perovskite BaTiO3 with 1 Al substituting for Ti and 1 H interstitial per 8 formula units, lowest arrangement found, stress-free, space group P1, pseudocubic axes a ≤ b ≤ c by PBEsol (remark: the same calculation in r2SCAN+rVV10 missed its lab check; the cell is polar, so this may be a frozen ferroelectric's response) -> soft phonon frequency for polarization along a 81 cm⁻¹, b-axis soft-mode frequency 161 cm⁻¹, frequency of the soft mode polarized along c 158 cm⁻¹, proportion of the ionic dielectric response along a arising from the soft phonon 0.67, soft-mode fraction of the ionic dielectric constant along b 0.26, soft-mode dielectric strength normalised to the sum over all polar phonons (E ∥ c) 0.27
rutile TiO2 with 1 Be for Ti and 2 Sb for Ti in 16 formula units, lowest arrangement found, stress-free, space group P1, the ideal rutile cell's axes a ≤ b by PBEsol (remark: the same calculation in r2SCAN+rVV10 missed its lab check; the rutile cell is partly reconstructed; the rutile cell can't hold a distortion that may lower it; the cell is polar, so this may be a frozen ferroelectric's response; undoped rutile TiO2 comes out much too soft) -> soft phonon frequency for polarization along a 73 cm⁻¹, b-axis soft-mode frequency 73 cm⁻¹, frequency of the soft mode polarized along c 61 cm⁻¹, proportion of the ionic dielectric response along a arising from the soft phonon 0.32, soft-mode fraction of the ionic dielectric constant along b 0.31, soft-mode dielectric strength normalised to the sum over all polar phonons (E ∥ c) 0.60